[r2SCAN] Co substitution for Ni at the (110) TB in MnP-type NiSi, substituted for Ni where the boundary is most open, one solute atom per 0.68 nm² of grain boundary (remark: not checked against measurements): segregation energy relative to a substitutional site in bulk NiSi (negative = favorable segregation) = 0.10 eV